crystal  system  method  remark  shift of the metal/oxide barrier for electrons (positive toward higher effective work function) [eV]
Ti substituting for Hf in an orthorhombic Hf$_{0.5}$Zr$_{0.5}$O$_2$ capacitor with TiN(111) electrodes and 5.6 additional O atoms per nm²  in Hf$_{0.5}$Zr$_{0.5}$O$_2$ (orthorhombic), d = 3.0 Å from the electrode surface plane at interface 1, site coordinated to 7 O, 6.3×10¹³ defects per cm²  GGA-PBEsol  one site in one model; the oxide holds a little charge at the Fermi level; only its sign was checked against measurements  0.07
interstitial H in a stack of amorphous SiO$_2$ between Mo(110) electrodes with 1.8 more O per nm²  3.8 Å into the electrode, measured from interface 1, 8.9×10¹³/cm²  r²SCAN  one site in one model; includes a wider rearrangement of the stack; only its sign was checked against measurements  -0.03
Hf site occupied by Si in a stack of amorphous HfO$_2$ between two TaN(001) contacts  2.4 Å from the outermost atomic plane of the electrode at interface 1, coordinated by 1 N and 6 O, 8.0×10¹³ cm⁻²  r²SCAN  one site in one model; includes a wider rearrangement of the stack; only its sign was checked against measurements  -0.05
O vacancy in a stack of orthorhombic Hf0.5Zr0.5O2 between W(001) electrodes with 6.0 more O per nm²  2.1 Å from the outermost atomic plane of the electrode at interface 1, coordinated by 1 W and 2 Zr, 7.5×10¹³ cm⁻²  HSE06  one site in one model; only its sign was checked against measurements  -0.20
an N vacancy in a stack of amorphous Al2O3 between TiN(001) electrodes  in the electrode's outer plane at interface 1, at a site bonded to 1 Al + 5 Ti, 8.6×10¹³ per cm²  GGA-PBEsol  one site in one model; only its sign was checked against measurements  -0.03
O on N's site in a stack of amorphous ZrO2 between TiN(001) electrodes  4.2 Å inside the electrode from interface 1, at a site bonded to 6 Ti, 8.6×10¹³ per cm²  HSE06  one site in one model; the oxide holds a little charge at the Fermi level; only its sign was checked against measurements  -0.04
Cl_O substitution in the W(110)/amorphous Al$_2$O$_3$/W(110) sandwich containing 6.2 extra O per nm²  1.8 Å from the outermost atomic plane of the electrode at interface 1, coordinated by 1 Al and 3 W, 8.8×10¹³ cm⁻²  r²SCAN  one site in one model; the defect moves or rebonds away from this site; includes a wider rearrangement of the stack; another form of the defect shifts it differently; only its sign was checked against measurements  0.78
N on O's site in a stack of amorphous SiO2 between W(110) electrodes with 1.8 more O per nm²  1.3 Å from the electrode's outer plane at interface 1, at a site bonded to 1 Si + 2 W, 8.8×10¹³ per cm²  GGA-PBEsol  one site in one model; only its sign was checked against measurements  -0.01